glassy InGaZnO4, In atom (bonded to 6 O at 2.10 to 2.38 Å), non-defective cell, melt-quench realization 3
functional: LAK on r²SCAN geometries
remark: such values missed their lab check, which had only other elements; a learned potential made the glass
¹¹⁵In NMR quadrupolar coupling parameter C_Q: -107 MHz